Crystal, Symmetry, System, expt., Method, Remark, Result
Al2 Ir2 Mg1, "Pmmn, #59", -, -, DFT-PBEsol, -, elastic Debye temperature θ_D 320.7 K
Bi2 Sb4 Se1 Te8, "Cm, #8", (001) in-plane biaxial strain of +1.2%, -, rev-vdW-DF2, -, cell volume per atom 33 Å^3/atom
Co1 Ti4 Zn3, "P4/mmm, #123", -, -, hybrid DFT (HSE06), -, "near-Fermi-level density of states (DOS, window half-width ≈ 0.2 eV) 0.454 states/eV per atom"
Al2Te3, I41md, "+3.6% uniaxial strain along [110], other dimensions held", -, hybrid DFT (HSE06), -, average distance from each atom to its closest neighbor 2.612 Å; shortest Al–X distance (X in the first shell) 2.590 Å; d_max from Al to its first coordination shell 2.696 Å
S, C2/m, at 4 GPa, -, QSGW, -, computed smallest direct gap 1.847 eV
C16H11IO, P1, -, -, PBEsol0, -, computed bandgap 3.7 eV
Al2 Co3, "P4/mmm, #123", (001) in-plane biaxial strain of +1.5%, -, PBEsol+DMFT, -, largest long-lived d-shell local moment in the paramagnetic state 1.559 Bohr magnetons; max. d-shell μ_inst 1.860 Bohr magnetons
Co4 Ni3 Ru1, "P2/m, #10", -, -, MACE-MPA-0 (machine-learned potential), -, Hill-averaged shear modulus G_H 115.6 GPa; E_Hill 295.6 GPa; Poisson's ratio from the Hill-averaged bulk and shear moduli 0.278; longitudinal wave velocity of the polycrystalline aggregate 6.362 km s⁻¹; v_t (polycrystal) 3.526 km s⁻¹; elastic Debye temperature θ_D 518.9 K
MgCdHgS3, C2221, -, -, SG4, -, E_form -0.7 eV per atom
CsAg2CdF5, Immm, -, -, DFT (LDA), doubtful, harmonic average of the effective mass of holes over crystal directions 2.463 m₀
Sn3Ge12Pb, P3m1, -, -, DFT (r2SCAN), -, cell volume per atom 26 Å^3/atom
h-boron nitride, -, (0001) in-plane biaxial strain of -3%, "unstrained BN (hexagonal, P63/mmc): band gap = 6.4 eV (approximate)", HSE06@PBE, -, computed bandgap 5.1 eV
S4 Se2 Sn3 Zn3, "C2/m, #12", -, -, hybrid DFT (HSE06), -, "near-Fermi-level density of states (DOS, window half-width ≈ 0.4 eV) 0.057 states/eV per atom"
C1 Ge1 Si2, "Pmc2_1, #26", (100) in-plane biaxial strain of -1.5%, -, DFT (r2SCAN), -, "near-Fermi-level density of states (DOS, window half-width ≈ 0.2 eV) 0.051 states/eV per atom; strain energy 7.162 meV atom⁻¹; average in-plane normal stress (+ tensile, − compressive) -5.195 GPa"
ScC2, C2/c, -, -, PET-OMat-S (machine-learned potential), -, Hill-averaged shear modulus G_H 46.04 GPa; E_Hill 119.3 GPa; Poisson's ratio from the Hill-averaged bulk and shear moduli 0.296; longitudinal wave velocity of the polycrystalline aggregate 6.981 km s⁻¹; v_t (polycrystal) 3.760 km s⁻¹; elastic Debye temperature θ_D 550.1 K
Co1 Sc2 Ta1, "Imm2, #44", (010) in-plane biaxial strain of -1%, -, DFT (r2SCAN), -, d_max from Co to its first coordination shell 2.867 Å; out-of-plane strain normal to (010) 0.495 %